Calculated properties

Q: What does rVV10 give for vanadium incorporated on the Si sublattice in CdI2-type S₂Si (space group P-3m1) (1-in-9 replacement)?
A: The ΔE_sub is -0.44 eV.

Task: estimate the PET-MAD-S 1.6 (machine-learned potential) result for Ga incorporated on the Si sublattice (next to 8 Nb and 2 Si) in Nb₄Si₃Ta (space group C2/c) (1-in-12 replacement).
Answer: ΔE_sub 0.74 eV

Task: estimate the DFT-PBEsol result for Sb incorporated on the Si sublattice in CaN₂Si (space group I-42d) (1-in-16 replacement).
Answer: ΔE_sub 6.06 eV

Task: estimate the SevenNet-l3i5 (machine-learned potential) result for Al incorporated on the Sn sublattice in Ge₆Sn (space group P-1) (1-in-4 replacement).
Answer: ΔE_sub -0.07 eV

Q: What does DFT-HSE06 give for Br substituting for Cl (site 4 of 4) in Li3CuCl4 (space group R3m) (1 in 16) (remark: doubtful: it includes the strain energy of another functional's geometry)?
A: The ΔE_sub is 0.46 eV.

Task: estimate the DFT-HSE06 result for Sb incorporated on the P sublattice in MgPPt₅ (space group P4/mmm) (1-in-4 replacement) (remark: doubtful: it includes the strain energy of another functional's geometry).
Answer: ΔE_sub 1.50 eV

Task: estimate the DFT-PBEsol result for Fe incorporated on the Mn sublattice in MnO₄Ti (space group I-4m2) (1-in-5 replacement) (remark: doubtful: two programs disagree under PBEsol).
Answer: ΔE_sub 1.78 eV

Task: estimate the DFT (LDA) result for Cl incorporated on the S sublattice (site 2 of 2) in Ca₂S₆Y₃ (space group C2/m) (1-in-18 replacement) (remark: doubtful: it includes the strain energy of another functional's geometry).
Answer: ΔE_sub 0.42 eV

Q: What does r²SCAN+rVV10 give for Si incorporated on the Al sublattice (site 3 of 6) in Al₆Cu₃Ru (space group P3m1) (1-in-24 replacement) (remark: doubtful: it includes the strain energy of another functional's geometry)?
A: The ΔE_sub is 0.29 eV.

Q: What does DFT-r2SCAN give for Cl substituting for S in FeSeS (space group P21/c) (1 in 8)?
A: The ΔE_sub is 1.06 eV.

Q: What does MACE-MPA-0+D3(BJ) (machine-learned potential) give for Be incorporated on the B sublattice (site 2 of 4) in AsB₃P₂ (space group Pmm2) (1-in-12 replacement)?
A: The ΔE_sub is 0.77 eV.

Q: What does vdW-DF3-opt2 give for Bi substituting for Se in MgHg3Se4 (space group P-43m) (1 in 16) (remark: doubtful: it includes the strain energy of another functional's geometry)?
A: The ΔE_sub is 1.81 eV.

Task: estimate the r²SCAN+D4 result for Ga incorporated on the Zn sublattice in Ca₂SrZn₂ (space group P4/mbm) (1-in-12 replacement).
Answer: ΔE_sub -0.43 eV

Q: What does PET-OMat-S (machine-learned potential) give for Al substituting for In in chalcopyrite AgInSe2 (space group I-42d) (1 in 8)?
A: The ΔE_sub is -0.73 eV.

Task: estimate the DFT-r2SCAN result for Mn substituting for Fe in Nb2V3Fe (space group R-3m) (1 in 4).
Answer: ΔE_sub -0.30 eV

Task: estimate the SevenNet-l3i5 (machine-learned potential) result for Nb incorporated on the Mo sublattice in AgCl₆Mo (space group R-3) (1-in-4 replacement).
Answer: ΔE_sub -2.36 eV